## 4H-SiC(0001), with one H on each top Si atom, after replacing 1.0 H per nm² by F, 0.98 nm² surface cell
r²SCAN+rVV10 results
remark: on the hexagonally stacked one of this polytype's two terraces
number of cleaved back bonds in the supercell: 0.0